Computed values

theta-Al2O3 (C2/m), vacancy of O, on the O site with 3 Al neighbours at a mean 1.83 Å, net spin 0 μB at charge +2 and 1 μB at charge +1 by r²SCAN + one-dimensional multiphonon theory with HSE06 coupling (remark: one charge is never the lowest (negative U); one vibration describes it poorly; from an extrapolated curve; near or past the s-wave limit, so it only shows fast capture; depends on where the coupling is taken; such values missed their lab check badly, and real capture can be far faster) → direct multiphonon capture cross-section at 300 K (electron capture at charge +2) 2.9e-13 cm²
interstitial H near the HfO2/In-terminated InAs(001) interface, 4.7 Å into the amorphous HfO2 from interface 2, the lower cation-terminated (001) face of InAs against HfO2, bonded to 1 O at charge +1, bonded to 2 Hf at charge -1 by TASK (remark: one site in one model; one charge is only metastable; the same calculation in HSE06 missed its lab check) → transition level above valence band of InAs (+1/0) 3.01 eV, transition level above valence band of InAs (+1/-1) 1.03 eV, transition level above valence band of InAs (0/-1) -0.96 eV
C (Fd-3m), aluminum substitutional next to an oxygen substitutional, charge 0, spin 1/2, about Cs symmetry, nucleus: C with 4 C at 1.50 to 1.55 Å, 1.5 Å from the atom with the most spin by DD-PBE0 on HSE06 geometries → isotropic ¹³C hyperfine coupling a -22.4 MHz, axial ¹³C hyperfine coupling b (A∥ = a + 2b) -0.85 MHz, net spin on the atom (in its Voronoi cell) -0.006 electrons
wet-chemical oxidation of the Ge-Ge bond in a Ge(GeH3)(OH)F-GeH3 cluster representing germanium by aqueous PAA (peracetic acid), 3 more waters included explicitly, 1 mol dm⁻³ etchant, oxidation proceeds stepwise by ωB97M-V/C-PCM//B3LYP-D4 (remark: this method missed its lab check) → Gibbs energy of the reactant complex relative to the separated reactants (25 °C) 32.0 kJ/mol, Gibbs energy of the first transition state relative to the separated reactants (Ge-O forms and 3 H transfers, 25 °C) 70.6 kJ/mol, Gibbs energy of the intermediate relative to the separated reactants (adduct, 25 °C) 44.3 kJ/mol, Gibbs energy of the product complex relative to the separated reactants (25 °C) -356.0 kJ/mol